## MnFe<sub>3</sub>Al [No. 14]
r²SCAN results
mean atoms-in-molecules (AIM) basin volume for Mn: 13.0 Å^3
mean atoms-in-molecules (AIM) basin volume for Fe: 13.4 Å^3
mean atoms-in-molecules (AIM) basin volume for Al: 9.8 Å^3

## Pd8P2Te [C2/m]
r²SCAN results
density of states at the Fermi energy including spin-orbit interaction: 0.37 per eV per atom

## NiCu3Al6 [P3m1]
r²SCAN results
L*: 79
redness (a*): 0.00
b* (CIELAB color): -3
C*<sub>ab</sub>: 3

## LaIrPdGe2 [P4/nmm]
r²SCAN results
density of states at the Fermi energy including spin-orbit interaction: 0.38 per eV per atom

## LaAg<sub>10</sub>Al<sub>2</sub> [No. 69]
r²SCAN results
E<sub>f</sub>: -0.1 eV per atom

## BaSr<sub>2</sub>Ni [No. 52]
r²SCAN results
absolute value of eQV_zz/h at the strontium nucleus: 23.4 MHz
highest NQR transition frequency for Sr: 3.85 MHz
EFG V<sub>zz</sub> (Ni): -1.09 ×10²¹ V/m²
EFG asymmetry (Ni): 0.52
absolute value of eQV_zz/h at the nickel nucleus: 4.28 MHz
highest NQR transition frequency for Ni: 2.23 MHz

## Cs<sub>2</sub>LiAgSe<sub>2</sub> [No. 72]
r2SCAN+rVV10 results
m<sub>e</sub>* along c: 0.26 m_e
effective mass of electrons along the crystallographic a axis: 0.27 m_e
electron effective mass along b: 0.32 m_e

## Pd2PtAg [R3m]
r²SCAN results
volume: 16 Å^3/atom

## HfGe2 [Fddd]
r²SCAN results
mean atoms-in-molecules (AIM) basin volume for Hf: 14.4 Å^3
mean atoms-in-molecules (AIM) basin volume for Ge: 19.2 Å^3

## Nb<sub>5</sub>Mn<sub>3</sub> [No. 123]
r²SCAN results
(ρλ)_max (worst transport axis): 20.9 ×10⁻¹⁶ Ω m²

## RbYGeS3 [P21/m]
r2SCAN+rVV10 results
occupation n_4p per Rb atom: 6.0
normalized first moment of the occupied Rb 4p projected density of states about the VBM: -10.97 eV
occupation n_4d per Y atom: 1.8
occupation n_4s per Ge atom: 1.6
normalized first moment of the occupied Ge 4s projected density of states about the VBM: -7.20 eV
occupation n_4p per Ge atom: 2.1

## SrCaPd [Pnma]
r²SCAN results
EFG V<sub>zz</sub> (Sr): -2.22 ×10²¹ V/m²
EFG asymmetry (Sr): 0.26
absolute value of eQV_zz/h at the strontium nucleus: 16.3 MHz
highest NQR transition frequency for Sr: 2.71 MHz
EFG V<sub>zz</sub> (Ca): 0.35 ×10²¹ V/m²
EFG asymmetry (Ca): 0.47

## LaIrBN [No. 129]
r²SCAN results
density of states at the Fermi energy including spin-orbit interaction: 0.20 per eV per atom
E<sub>coh</sub> with spin-orbit coupling: 6.54 eV per atom

## Na<sub>4</sub>LiV<sub>3</sub>O<sub>8</sub> [No. 12]
r2SCAN+U results
E<sub>f</sub>: -2.3 eV per atom

## TlCuPuS3 [Cmcm]
r²SCAN results
c-axis hole mass m<sub>h</sub>,c: 1.2 m_e
a-axis hole mass m<sub>h</sub>,a: 5.6 m_e

## La3Ag2Ga9 [Immm]
r²SCAN results
width of the hyperbolic region: 0.00 eV
average interband dielectric loss factor ε″ over the 800–2500 nm band: 44

## PtAg<sub>6</sub>Au<sub>5</sub> [No. 71]
r²SCAN results
E<sub>f</sub>: -0.1 eV per atom

## Ga<sub>2</sub>BiAs [No. 115]
r2SCAN+rVV10 results
gallium 4s density of states at the Fermi energy per eV per gallium atom: 0.00
gallium 4p density of states at the Fermi energy per eV per gallium atom: 0.003
bismuth 6s density of states at the Fermi energy per eV per bismuth atom: 0.00
bismuth 6p density of states at the Fermi energy per eV per bismuth atom: 0.016
arsenic 4s density of states at the Fermi energy per eV per arsenic atom: 0.00
arsenic 4p density of states at the Fermi energy per eV per arsenic atom: 0.007

## ordered Mg<sub>3</sub>In<sub>0.25</sub>Ga<sub>0.75</sub> [No. 123]
r²SCAN results
indium 5s density of states at the Fermi energy per eV per indium atom: 0.063
indium 5p density of states at the Fermi energy per eV per indium atom: 0.63
gallium 4s density of states at the Fermi energy per eV per gallium atom: 0.054
gallium 4p density of states at the Fermi energy per eV per gallium atom: 0.67

## ordered Bi<sub>2</sub>Te<sub>0.5</sub>S<sub>2.5</sub> [No. 12]
r2SCAN+rVV10 results
mean atoms-in-molecules (AIM) basin volume for Bi: 23.5 Å^3
mean atoms-in-molecules (AIM) basin volume for Te: 33.6 Å^3
mean atoms-in-molecules (AIM) basin volume for S: 32.9 Å^3

## La6RuIrPt2 [R3]
r²SCAN results
single-crystal elastic constant C11: 70.1 GPa
single-crystal elastic constant C12: 40.2 GPa
single-crystal elastic constant C13: 35.8 GPa
single-crystal elastic constant C33: 62.5 GPa
single-crystal elastic constant C44: 21.2 GPa
single-crystal elastic constant C14: -0.6 GPa

## KAsSe<sub>2</sub> [No. 9]
r2SCAN+SOC results
valence-band spin splitting: 67 meV
spin-splitting energy ΔE (CB): 6 meV

## BaTcO<sub>4</sub>Cl [No. 12]
r²SCAN results
energy spacing of the two uppermost valence bands: 0.15 eV

## V<sub>3</sub>O<sub>4</sub>F<sub>2</sub> [No. 4]
r2SCAN+U results
E<sub>f</sub>: -2.7 eV per atom